- hexagonal LiVTe₂ (P6₃/mmc, hexagonal), using the LiNbTe₂ cell parameters: DFT-PBEsol shear modulus (Hill average) 29.67 GPa, Young's modulus (Hill average) 72.19 GPa, elastic constant C11 93.66 GPa, elastic constant C12 24.02 GPa, elastic constant C13 21.92 GPa
- Co4AsP3Se4 (Cm): PET-MAD-S 1.6 (machine-learned potential) shear modulus (Hill average) 91.57 GPa, Young's modulus (Hill average) 222.1 GPa, Poisson's ratio (Hill average) 0.213, longitudinal speed of sound in a polycrystal 6.202 km/s, transverse speed of sound in a polycrystal 3.745 km/s, elastic Debye temperature 497.1 K
- cubic TiNiSn (F4̄3m, cubic), using the ZrNiSn cell parameters: SevenNet-0 (machine-learned potential) shear modulus (Hill average) 22.66 GPa, Young's modulus (Hill average) 61.59 GPa, elastic constant C11 105.0 GPa, elastic constant C12 56.68 GPa, elastic constant C44 21.71 GPa, Poisson's ratio (Hill average) 0.359; vs observed: unstrained TiNiSn (half-Heusler, F-43m): shear modulus = 67.5 GPa (isotropic polycrystal, printed as c44, RUS), Young's modulus = 171.6 GPa (polycrystal, hot-pressed, RUS), Poisson's ratio = 0.271 (polycrystal, hot-pressed)
- tetragonal Pt₃Cu₅ (I4̄m2, tetragonal): PET-OMat-S (machine-learned potential) shear modulus (Hill average) 57.32 GPa, Young's modulus (Hill average) 155.4 GPa, elastic constant C11 220.7 GPa, elastic constant C12 158.7 GPa, elastic constant C13 156.9 GPa, elastic constant C33 229.1 GPa
- Ti2W5 (C2/m): PET-OMat-S (machine-learned potential) shear modulus (Hill average) 76.43 GPa, Young's modulus (Hill average) 205.7 GPa, Poisson's ratio (Hill average) 0.346, longitudinal speed of sound in a polycrystal 4.665 km/s, transverse speed of sound in a polycrystal 2.266 km/s, elastic Debye temperature 299.7 K
- trigonal HgCd₅S₂Te₄ (P3m1, trigonal): PET-OMat-S (machine-learned potential) shear modulus (Hill average) 13.58 GPa, Young's modulus (Hill average) 36.46 GPa, elastic constant C11 57.03 GPa, elastic constant C12 31.23 GPa, elastic constant C13 25.84 GPa, elastic constant C33 66.31 GPa
- TiRh5 (Cmmm): MACE-MPA-0 (machine-learned potential) shear modulus (Hill average) 122.2 GPa, Young's modulus (Hill average) 314.9 GPa, Poisson's ratio (Hill average) 0.288, longitudinal speed of sound in a polycrystal 6.132 km/s, transverse speed of sound in a polycrystal 3.345 km/s, elastic Debye temperature 458.2 K
- tetragonal Sr₆AgIn (I4/mmm, tetragonal): MACE-MPA-0 (machine-learned potential) shear modulus (Hill average) 9.71 GPa, Young's modulus (Hill average) 24.56 GPa, elastic constant C11 25.90 GPa, elastic constant C12 13.82 GPa, elastic constant C13 12.49 GPa, elastic constant C33 27.05 GPa
- BaSrGe4 (P2/m): SevenNet-0 (machine-learned potential) shear modulus (Hill average) 8.83 GPa, Young's modulus (Hill average) 24.69 GPa, Poisson's ratio (Hill average) 0.399, longitudinal speed of sound in a polycrystal 3.181 km/s, transverse speed of sound in a polycrystal 1.306 km/s, elastic Debye temperature 145.7 K
- ZrPt5Ag2 (I4/mmm), on the lattice of ZrPt5Cu2: EAM (force field) shear modulus (Hill average) 59.61 GPa, Young's modulus (Hill average) 167.1 GPa, elastic constant C11 331.8 GPa, elastic constant C12 230.2 GPa, elastic constant C13 276.9 GPa, elastic constant C33 336.5 GPa
- trigonal Cd₂ZnTe₃ (P3m1, trigonal): DFT-r2SCAN shear modulus (Hill average) 16.74 GPa, Young's modulus (Hill average) 44.46 GPa, elastic constant C11 67.94 GPa, elastic constant C12 30.66 GPa, elastic constant C13 28.10 GPa
- tetragonal Cs₂HfClBr₅ (I4mm, tetragonal): PET-OMat-S (machine-learned potential) shear modulus (Hill average) 3.58 GPa, Young's modulus (Hill average) 9.26 GPa, elastic constant C11 12.45 GPa, elastic constant C12 4.13 GPa, elastic constant C13 5.62 GPa, elastic constant C33 11.30 GPa